DFT results

LAK on r2SCAN geometries predicts that an H atom (of a hydroxyl; nearest O at 0.977 and 2.22 Å; its O has In at 2.23 Å (which has 5 O), In at 2.31 Å (6 O), In at 2.34 Å (3 O)) at interstitial H (charge -1; as a hydroxyl; nearest metals In at 2.5 Å, In at 2.5 Å, In at 2.6 Å, Zn at 2.9 Å and Ga at 3.1 Å) in InGaZnO4 (amorphous) (remark: such values missed their lab check, which had only other elements; a learned potential made the glass; metals trap two of the electrons, and in HSE06 such forms are almost never as stable as charge +1; includes a lasting rearrangement of the glass) has a NQCC C_Q for ²H of 0.264 MHz and an asymmetry parameter of the nuclear quadrupole interaction of 0.01.

rev-vdW-DF2//r2SCAN+rVV10 predicts that the reaction In(Me2amd)3* → In vacancy + In(Me2amd)3(g) (Me2amd = N,N'-dimethylacetamidinate) at a top In atom (originally bonded to 3 O and 3 F) on fluorinated bixbyite In2O3(111), with 3.4 F per nm² (1.78 nm² cell) (remark: not checked against measurements; a state may be metastable) has an E_des(etch product) of 2.75 eV.

PW6B95-D3(BJ)//ωB97X-D3(BJ) predicts that the product complex of the gas-phase ligand exchange ScCp3 + Al(CH3)3 → Sc(CH3)Cp2 + Al(CH3)2Cp (singlet state) (remark: not checked against measurements) has a H(298 K) − ΣH(free reactants, 298 K) of -65.7 kJ mol⁻¹.

r2SCAN+rVV10 predicts that perovskite SrTiO3 with 4 Sr replaced by Ca in a supercell of 8 formula units (single quasirandom Pm structure, (001) thin film at a biaxial misfit strain of 0%, pseudocubic lattice parameters a ≤ b) (remark: not checked against measurements; the perovskite cell's tilts and polarity may come from its cation order; for one orientation of the dopants; omits the quantum motion that keeps real SrTiO3 non-polar; includes local shifts around the defects) has a mean Ti polar displacement along the a axis of 0.127 Å, an average polar displacement of Ti along b of 0.025 Å and an average Ti polar off-centering along c of 0.000 Å.